When NbV₂CN₂ [Amm2] is calculated with DFT (r2SCAN), the ρ(300 K) is 45.1 μΩ·cm. We ran DFT (PBEsol) on La₄O [Pm-3m] and found that its ρ(300 K) is 40.4 μΩ·cm. When PtPd₂Zn [Pmmm] (on the lattice of PtPd2Al) is calculated with DFT (r2SCAN), the ρ(300 K) is 14.2 μΩ·cm. We ran DFT (r2SCAN) on BaMgPt₂In [I-4m2] and found that its ρ(300 K) is 17.0 μΩ·cm.